Simulation summary

BaMn2Bi2 in Pnma by r2SCAN+rVV10 -> formation enthalpy -0.5 eV per atom
delafossite CuYO$_2$ in No. 166 by DFT (PBEsol) -> ρ$_{calc}$ 5.09 g/cc
PbPdCa in No. 189 by DFT (PBE) -> total magnetic moment per atom 0.0 μ_B/atom
PdSr$_2$O$_3$ in No. 71 by hybrid DFT (HSE06) -> calculated band-gap energy 2.1 eV